Simulation summary

With r2SCAN, we obtain for monoclinic PtAg₃ (C2/m) a volume of 16.6 Å3/atom.

With HSE06, we obtain for tetragonal manganese(II) orthovanadate (I-4) a calculated smallest direct gap of 2.87 eV.